GGA-PBEsol predicts that Ni4ZnAs3 [P-6m2] (remark: without LO-TO splitting) has a highest phonon wavenumber at q = 0 (without LO–TO splitting) of 315 cm^-1.
GGA-PBEsol predicts that ZnIn2S2Se2 [P1] (at 4 GPa) (remark: without LO-TO splitting) has a highest phonon wavenumber at q = 0 (without LO–TO splitting) of 329 cm^-1.
r²SCAN gives WV4Zr [F-43m, no. 216] (P = 3 GPa) (remark: without LO-TO splitting) a highest phonon wavenumber at q = 0 (without LO–TO splitting) of 347 cm^-1.
GGA-PBEsol predicts that HfInSb [P4/nmm, no. 129] (remark: without LO-TO splitting) has a highest phonon wavenumber at q = 0 (without LO–TO splitting) of 172 cm^-1.